DFT results

compound, case, functional, shortest Hf-W bond length between adsorbate and surface [Å]
Hf(OMe)4 adsorbed on bare W(110), "coverage 0.88 per nm², intact", vdW-DF2, 2.84